First-principles data

Within r2SCAN+U, ZnMnAs2O7 in P21/c is found to have a G of 41 GPa and a Young's modulus E of 110 GPa.
Within r2SCAN, the (1 1 0) facet of Li2Pt3Cu2 intermetallic in Ibam is found to have a γ_surf of 1.12 J/m2.
The (110) surface of MgCoGa2 in I4/mmm was studied in r2SCAN, where its γ_surf equals 0.47 J/m2.
Within HSE06, LiTlMg2Zn4S8 in P-42m is found to have a theoretical electronic band gap Eg with SOC included of 2.70 eV.
Within HSE06, scandium indium oxide (Sc3InO6) in Pcca is found to have a net magnetization of 0.00 Bohr magnetons per atom.
Within r2SCAN, the (001) surface of ThRu2Ge2 in I4/mmm is found to have a work function Φ of 2.84 eV.
LaAlTeO6 in P-31c was studied in HSE06, where its theoretical bandgap equals 5.63 eV.
Within r2SCAN, the (1 1 0) facet of Fe2Co3Pd5 intermetallic in P4/mmm is found to have a work function Φ of 4.90 eV.
CaSn intermetallic in Cmcm was studied in PBEsol, where its bulk modulus B equals 42 GPa.
Within r2SCAN+rVV10, CsHfZrTi4GaSi9Te2 in Pmm2 is found to have a formation enthalpy of -0.69 eV atom⁻¹.
cesium lithium copper telluride (Cs2Li2Cu2Te3) in I-4m2 was studied in HSE06+D3, where its theoretical bandgap equals 1.74 eV.
Within HSE06, nickel copper germanide (NiCu6Ge) in P4/mmm is found to have a density of 8.78 g/cm^3 and a formation energy ΔEcp relative to the most competing phases of 113 meV per atom.
Within HSE06, Zn2I3F in Cmc2_1 is found to have a theoretical lowest direct bandgap of 4.55 eV and a density of 3.32 g/cm^3.
Within r2SCAN, with faces that a learned potential relaxed and DFT didn't, Li2CdGeO4 in I-42m (face: (0 0 1)) is found to have a nanoparticle formation energy ΔEf at a size of 5 nm, using slab models relaxed only with a machine-learned interatomic potential of -1.811 eV atom⁻¹.
Within r2SCAN+rVV10, Zr6AuAl2 intermetallic in P-62m is found to have a bulk modulus B of 115 GPa.
Mo2CuZn2Ga intermetallic in C2/m was studied in r2SCAN, where its net magnetization equals 0.00 Bohr magnetons per atom.
W2Si in I4/mcm was studied in r2SCAN, where its density equals 15.17 g/cm^3, its formation energy ΔEcp relative to the most competing phases equals 22 meV per atom and its N(EF) equals 0.54 per eV per atom.
Within HSE06, BaAg2GeS4 in I-42m is found to have a p-type Fermi surface complexity factor calculated with the HSE06 hybrid functional of 1.0, a HSE06 hole effective mass along the lightest direction of 0.48 m0, a HSE06-calculated hole mass mh along the highest-mass direction of 0.84 m0, a minimum same-k energy spacing between the topmost valence band and the next near the valence band maximum in HSE06 of 1.39 eV, an assured valence-band Fermi surface complexity factor Nv*K* from HSE06 of 1.0 and an assured hole density-of-states effective mass (HSE06) of 0.56 m0.
Within r2SCAN, K3Na2Au3Hf4O12 in C2/m is found to have a formation enthalpy of -2.46 eV atom⁻¹.
lead cadmium sulfide (PbCd2S3) in P-3m1 was studied in r2SCAN, where its density equals 6.58 g/cm^3, its formation energy ΔEcp relative to the most competing phases equals 64 meV per atom and its E_coh equals 3.00 eV atom⁻¹.
Within r2SCAN, Reuss's bound at 300 K, LiNbO3-type PbZnO3 is found to have a Reuss bulk modulus KR at 300 K (r2SCAN) of 139.7 GPa.
Within r2SCAN+rVV10, Tl3SbS3 in R3m is found to have a volume of 27.9 Å³/atom.
The He_i defect in hafnium zirconium nitride (Hf5Zr2N2) in C2/m was studied in r2SCAN, where its binding energy of an extra helium atom to the host lattice equals -2.35 eV, its change in cell volume induced by one extra helium atom equals 6.3 Å3 and its change in total magnetic moment of the cell on adding one He atom equals 0.00 μ_B.
Within HSE06, In2Cr3O12 in P21/c is found to have a theoretical bandgap of 3.97 eV.